First-principles data

DFT-r2SCAN predicts that carbon on Si sites in the tetragonal WSi₂(110) / Ti-terminated TiN(111) coincidence interface (one solute atom per 0.71 nm², matched at 4:9 surface cells, rotated by 0.2°, TiN strained by 1.2% and 0.4%) (remark: not checked against measurements; an idealized interface, with no sites tried inside the TiN; the conductor would break within itself first) has a surface segregation energy from a substitutional site in bulk WSi₂ to the TiN fracture surface (negative if favorable) of -2.56 eV.

DFT-r2SCAN predicts that P substituting for W at the coincidence interface of tetragonal WSi2(110) with Si-terminated 3C-SiC(111) (one solute atom per 0.71 nm², matched at 4:9 surface cells, rotated by 0.2°, SiC strained by -1.7% and -2.5%) (remark: not checked against measurements; an idealized interface, with no sites tried inside the SiC) has an energy to move a solute from a substitutional site in bulk WSi₂ to the WSi₂ fracture surface (negative if bound) of -4.83 eV.